DFT results

[CCSD(T)//PBE0-D3(BJ)] gas-phase reaction AlMe2(NEtMe) → AlHMe2 + MeN=CHMe (remark: not checked against measurements): reaction enthalpy at 298 K = 167.9 kJ/mol